formula  symmetry  case  theory  result
Ge2Bi2Se5  -  ultrathin sheet  HSE06  E_vac − E_CBM 4.83 eV
NiC4N2H8O4  C2/m  sheet, 1 layer  PBEsol  net spin moment 0.11 μB per atom
Zr3Co8Ni intermetallic  No. 8  neutral zirconium-on-cobalt antisite (ZrCo) (site 1 of 4), 36-atom supercell, elemental reference states  PET-OMat-S (machine-learned potential)  defect formation energy 0.66 eV
scandium gallium nitride Sc5Ga3N8  No. 10  indium substitutional on gallium (InGa) (site 2 of 2), site fraction 1/6  HSE06  substitution energy E_sub 0.95 eV